DFT results

Formula	Case	Theory	Remark	E<sub>seg</sub> at the most favorable segregation site, relative to a substitutional site in bulk Al (negative if bound) [eV]
Ni solute at the Σ5(310)[001] STGB in fcc Al	one segregated atom for every 1.01 nm² of boundary	r2SCAN	this method missed its lab check; may depend on the cell's size	-0.93